Calculated properties

bare Ru(0001), reaction Ta(NMe2)5 → C10H29N5Ta* + H* (by C-H scission; Ta(NMe2)5 = pentakis(dimethylamido)tantalum) at a full inhibitor layer of aniline (bound by aniline → C6H6N* + ½ H2; 1.9 per nm²), 1.57 nm² cell | rev-vdW-DF2//r2SCAN+rVV10 (remark: not checked against measurements) | transition-state energy (relative to the separated reactants): -0.13 eV | activation barrier (from the adsorbed state): 0.79 eV | shift of the transition-state energy by the inhibitor (inhibited less uninhibited surface, each at its best site): 1.34 eV
amorphous Si3N4 with 4.3 NH2 and 4.3 NH per nm², reaction N-H* + SiH(NMe2)3 → N-SiH(NMe2)2* + HNMe2 (SiH(NMe2)3 = tris(dimethylamino)silane), 1.16 nm² cell | r2SCAN+rVV10 (remark: this method missed its lab check on barriers; its edge-sharing tetrahedra may be unusually reactive; one patch of a glass that a learned potential made; the slab has a lower form) | transition-state energy (relative to the separated reactants): 0.48 eV
amorphous SiO2 with 4.1 OH per nm², reaction O-H* + Hf(NEtMe)4 → O-Hf(NEtMe)3* + HNEtMe (Hf(NEtMe)4 = tetrakis(ethylmethylamido)hafnium) at a full inhibitor layer of bis(dimethylamino)dimethylsilane (bound by SiMe2(NMe2)2 + H* → SiC4H12N* + C2H7N; 2.1 per nm²), less one molecule per cell,, 1.45 nm² cell | rev-vdW-DF2//r2SCAN+rVV10 (remark: not checked against measurements; one patch of a glass that a learned potential made; the reference layer relaxed to a lower form; the slab has a lower form) | transition-state energy (relative to the separated reactants): -0.47 eV | activation barrier (from the adsorbed state): 0.38 eV | reaction energy (from the separated reactants to the adsorbed products): -1.64 eV | reaction energy (from the separated reactants to the separated products): -1.24 eV
clean tungsten (110) surface, reaction [C4H10O3P]H* + Ru(EtCp)2 → [C4H10O3P]Ru(EtCp)* + EtCpH (Ru(EtCp)2 = bis(ethylcyclopentadienyl)ruthenium) at a full inhibitor layer of butylphosphonic acid (bound by BuPO3H2 → PC4H10O3* + ½ H2; 5.4 per nm²), 1.48 nm² cell | r2SCAN+rVV10 (remark: not checked against measurements; from a constrained structure, not a true saddle) | transition-state energy (relative to the separated reactants): 6.71 eV | activation barrier (from the adsorbed state): 7.30 eV
bare (100) face of TiN, reaction [C4H7O]* + RuCp2 → C5H5* + [C4H7O]Ru(C5H5)* (RuCp2 = bis(cyclopentadienyl)ruthenium) at a full inhibitor layer of butanal (bound by butanal → C4H7O* + ½ H2; 5.6 per nm²), 1.78 nm² cell | rev-vdW-DF2//r2SCAN+rVV10 (remark: not checked against measurements; from a constrained structure, not a true saddle) | transition-state energy (relative to the separated reactants): 5.32 eV
Ge(111) whose top-layer Ge atoms each carry one Cl, etch step (*Ge)3GeCl + Cl(g) → (*Ge)2GeCl2 + *Ge• (Cl• breaking the Ge-Ge back bond), 1.25 nm² cell | RPBE//r2SCAN+rVV10 (remark: r2SCAN+rVV10 missed its lab check on barriers; a barrierless path may exist; a lower path may exist; its electronic state is in doubt; semilocal DFT tends to lower or remove radicals' barriers; the saddle may be that of another motion; without the halogen atom's spin-orbit coupling) | transition-state energy (relative to the separated reactants): -0.10 eV
amorphous Al2O3 surface with an OH density of 7.2 nm⁻², reaction Mo(CO)6 → Mo(CO)5* + CO at a full inhibitor layer of 2,2,6,6-tetramethyl-3,5-heptanedione (enol) (bound by Hthd + OH* → C11H19O2* + H2O; 1.8 per nm²), 1.11 nm² cell | r2SCAN+rVV10 (remark: not checked against measurements; a structure isn't fully relaxed; from a constrained structure, not a true saddle; one patch of a glass that a learned potential made; the slab has a lower form) | transition-state energy (relative to the separated reactants): 4.27 eV | activation barrier (from the adsorbed state): 4.68 eV
clean molybdenum (110) surface, reaction MoCp2H2 → C10H11Mo* + H* (by C-H scission; MoCp2H2 = bis(cyclopentadienyl)dihydridomolybdenum) at a full inhibitor layer of bis(dimethylamino)dimethylsilane (bound by SiMe2(NMe2)2 → SiC6H17N2* + ½ H2; 2.0 per nm²), 1.54 nm² cell | r2SCAN+rVV10 (remark: not checked against measurements; the inhibitors move aside, over an unknown barrier; the top may be a constrained point on the way into the layer) | transition-state energy (relative to the separated reactants): 0.78 eV | shift of the transition-state energy by the inhibitor (inhibited less uninhibited surface, each at its best site): 3.88 eV